Calculated properties

* the gas-phase dissociative ionization e⁻ + AlMe2Br → AlMeBr⁺ + CH3 + 2 e⁻: PBE0-D3(BJ)//ωB97X-D3(BJ) (remark: not checked against measurements) thermochemical threshold energy at 0 K 10.29 eV
* a-InGaZnO (In:Ga:Zn = 2:1:2), Zn atom (neighbours O at 1.89, 1.91, 1.94 and 2.01 Å; nearest metal Ga at 2.86 Å; 3.48 Å from the defect) at an O vacancy (charge +2; the missing O was bonded to 1 In and 3 Zn; nearest metals Zn at 1.8 Å, Zn at 2.7 Å, In at 3.1 Å, Zn at 3.5 Å and Ga at 3.6 Å): r2SCAN meta-GGA (remark: not checked against measurements; a learned potential made the glass; includes a lasting rearrangement of the glass; without the cell's charged background, about 0.2 eV higher per unit of positive charge; with the core hole its sign may differ) initial-state Zn 1s binding-energy shift (relative to its element's mean in the defect-free film) -0.88 eV, initial-state Zn 1s binding-energy shift (relative to the same atom without the defect) -0.78 eV